First-principles data

(110)-oriented intermetallic MnFe2Ni3 surface in Amm2, No. 38, thickness t = 7.4 Å / PBEsol / mean NN distance 2.381 angstrom / film thickness (nucleus to nucleus) 6.182 angstrom / minimum nearest-neighbour distance 2.298 angstrom
BaAgI3 in C2/m, (001) surface, 10.2 Å film / HSE06 / mean NN distance 2.945 angstrom / film thickness (nucleus to nucleus) 9.888 angstrom / minimum nearest-neighbour distance 2.780 angstrom
(11-20)-oriented 2H-gold surface, thickness t = 7.2 Å / r2SCAN / mean NN distance 2.762 angstrom / film thickness (nucleus to nucleus) 5.551 angstrom / minimum nearest-neighbour distance 2.758 angstrom
cerium chromium sulfide CeCrS3 in Pnma, No. 62, (010) surface plane, thickness t = 3.7 Å / PBEsol / mean NN distance 2.317 angstrom / film thickness (nucleus to nucleus) 3.000 angstrom / minimum nearest-neighbour distance 2.216 angstrom
(100)-oriented intermetallic LaRhGa3 surface in I4mm, No. 107, thickness t = 4.3 Å / r2SCAN / mean NN distance 2.586 angstrom / film thickness (nucleus to nucleus) 2.632 angstrom / minimum nearest-neighbour distance 2.472 angstrom
Li2NiO2 in P-3m1, (0001) surface, 14.8 Å film / HSE06 / mean NN distance 1.935 angstrom / film thickness (nucleus to nucleus) 13.62 angstrom / minimum nearest-neighbour distance 1.879 angstrom
(100)-oriented AgPSe surface in Pnma, No. 62, thickness t = 12.3 Å / r2SCAN / mean NN distance 2.291 angstrom / film thickness (nucleus to nucleus) 10.38 angstrom / minimum nearest-neighbour distance 2.228 angstrom
tantalum vanadium carbide TaV5C4 in C2/m, No. 12, (100) surface plane, thickness t = 18.4 Å / r2SCAN / mean NN distance 2.018 angstrom / film thickness (nucleus to nucleus) 16.84 angstrom / minimum nearest-neighbour distance 1.959 angstrom
(11-20)-oriented Y2AsSb surface in P63/mmc, No. 194, thickness t = 4.2 Å / r2SCAN / mean NN distance 2.826 angstrom / film thickness (nucleus to nucleus) 2.829 angstrom / minimum nearest-neighbour distance 2.766 angstrom
platinum cobalt germanide PtCoGe, (010)-cut slab, roughly 9 angstroms thick, using the ordered phase's crystallographic axes, outermost cobalt atoms replaced by iridium / PBEsol / mean NN distance 2.408 angstrom / distance between the outermost atomic planes 7.880 angstrom / separation between a replacement atom and the closest atom in the rest of the thin film 2.440 angstrom
intermetallic Mg3PtPd, (001)-cut slab, thickness ≈ 9 Å, indexed as {110} in the underlying tetragonal cell, Ag substituted for the outermost Mg / PBEsol / mean NN distance 2.624 angstrom / distance between the outermost atomic planes 6.800 angstrom / separation between a replacement atom and the closest atom in the rest of the thin film 2.724 angstrom
(100)-oriented Al2InAsSb2 surface in Imm2, No. 44, thickness t = 10.8 Å / HSE06 / mean NN distance 2.550 angstrom / film thickness (nucleus to nucleus) 9.239 angstrom / minimum nearest-neighbour distance 2.416 angstrom
(110)-oriented intermetallic TiNb2Mo3 surface in P4/mmm, No. 123, thickness t = 9.0 Å / r2SCAN / mean NN distance 2.681 angstrom / film thickness (nucleus to nucleus) 6.706 angstrom / minimum nearest-neighbour distance 2.615 angstrom
Sc2Te3 (scandium sesquitelluride) in P21/m, No. 11, (010) surface plane, thickness t = 6.1 Å / HSE06 / mean NN distance 2.758 angstrom / film thickness (nucleus to nucleus) 5.062 angstrom / minimum nearest-neighbour distance 2.656 angstrom
(10-11)-oriented intermetallic Ru4Ir surface in R-3m, No. 166, thickness t = 6.9 Å / r2SCAN / mean NN distance 2.573 angstrom / film thickness (nucleus to nucleus) 6.105 angstrom / minimum nearest-neighbour distance 2.540 angstrom
cadmium zinc selenide CdZn2Se3 in P31m, No. 157, (10-10) surface plane, thickness t = 12.2 Å / HSE06 / mean NN distance 2.466 angstrom / film thickness (nucleus to nucleus) 10.66 angstrom / minimum nearest-neighbour distance 2.390 angstrom